Calculated properties

formula, system, theory, remark, result
methylated a-SiO₂ (SiOCH model) with 2.8 Si-CH₃ and 1.4 OH per nm², "reaction O-[C3H9Si]* + Ru(EtCp)2 → O-Ru(EtCp)* + [C3H9Si]EtCp (Ru(EtCp)2 = bis(ethylcyclopentadienyl)ruthenium) at a full inhibitor layer of hexamethyldisilazane (bound by SiMe3(NHSiMe3) + H* → SiC3H9* + SiC3H11N; 0.7 per nm²), in-plane cell area 1.45 nm²", ωB97M-V//r²SCAN+rVV10, "not checked against measurements; from a constrained structure, not a true saddle; one patch of a glass that a learned potential made; the slab may have a lower form", energy of the transition state with respect to the separated reactants 3.64 eV; energy barrier with respect to the adsorbed state 4.48 eV
clean Ru(0001) surface, "reaction HfCp(NMe2)3 → Hf(C5H5)(NMe2)2* + NMe2* (HfCp(NMe2)3 = (cyclopentadienyl)tris(dimethylamido)hafnium) at a full inhibitor layer of HCOOH (bound by HCOOH → CHO2* + ½ H2; 7.6 per nm²), in-plane cell area 1.57 nm²", rev-vdW-DF2//r²SCAN+rVV10, "not checked against measurements; a structure isn't fully relaxed; from a constrained structure, not a true saddle; its electronic state is in doubt; the inhibitors move aside, over an unknown barrier", "energy of the transition state with respect to the separated reactants 4.41 eV; energy barrier with respect to the adsorbed state 5.32 eV; transition-state energy difference between the inhibited and uninhibited surfaces (inhibited − uninhibited, each at its best site) 6.19 eV"